Computed values

Cu₃Fe₂Co in Pm by r2SCAN → density of states within about 0.2 eV of the Fermi level 0.530 states/eV per atom, spin polarisation near the Fermi level -43.89 %, largest spin moment on one atom 2.771 μB
TaNbWMo in F4̄3m, uniaxial strain ε = +1.5% along [001] by MS2 → density of states within about 0.2 eV of the Fermi level 0.622 states/eV per atom, mean Fermi velocity 7.555 10⁵ m/s, energy relative to the unstrained cell 2.922 meV/atom, uniaxial stress, positive in tension 3.931 GPa